DFT results

Fdd2 Sr3As4(010) on Pm-3m CsPbCl3(110) was studied in r2SCAN+rVV10 with HSE06 band edges, where its VBO (Sr3As4 relative to CsPbCl3) equals 0.56 eV.